At the r²SCAN level, Cu$_{2}$MnSb (R$\bar{3}$m, No. 166) shows a magnetic moment of 0.00 μB/atom.

At the HSE level, CdAl2Se4 (Fd-3m) shows a magnetic moment of 0.00 μB/atom.

At the r²SCAN level, NaLiNiH4 (Pmmm) shows a magnetic moment of 0.00 μB/atom.

According to r²SCAN, Pt$_{5}$InSi (P4/mmm, No. 123) has a magnetic moment of 0.00 μB/atom.

At the HSE level, rhombohedral CsGeCl$_{3}$ (R3m, No. 160) shows a magnetic moment of 0.00 μB/atom.

At the r²SCAN level, ThOsBN (P4/nmm) shows a magnetic moment of 0.00 μB/atom.

According to r²SCAN, NaBCl4 (I-42m) has a magnetic moment of 0.00 μB/atom.

According to r2SCAN+rVV10, AlSiSe$_{3}$ (R$\bar{3}$, No. 148) has a magnetic moment of 0.00 μB/atom.

According to r2SCAN+rVV10, Rb3BAs2 (C2/c) has a magnetic moment of 0.00 μB/atom.

At the r²SCAN level, Li2BaSrF6 (Fm-3m) shows a magnetic moment of 0.00 μB/atom.

At the r²SCAN level, YIr3 (R-3m) shows a magnetic moment of 0.00 μB/atom.

According to r2SCAN+rVV10, Cs$_{6}$Te$_{2}$ClF (Fm$\bar{3}$m, No. 225) has a magnetic moment of 0.00 μB/atom.